r²SCAN run on SrAu₂Si₂ (space group No. 139) finished: per-axis rms displacement of Sr atoms from equilibrium at 298 K = 0.086 Å, per-axis rms displacement of Au atoms from equilibrium at 298 K = 0.107 Å, per-axis rms displacement of Si atoms from equilibrium at 298 K = 0.089 Å
r²SCAN with spin–orbit coupling run on Li3NbO4 (space group I-43m), electrons finished: S at carrier concentration 1e+18 cm⁻³ and T = 600 K = -721 uV/K, S at carrier concentration 1e+19 cm⁻³ and T = 600 K = -522 uV/K, S at carrier concentration 1e+20 cm⁻³ and T = 600 K = -326 uV/K, S at carrier concentration 1e+21 cm⁻³ and T = 600 K = -138 uV/K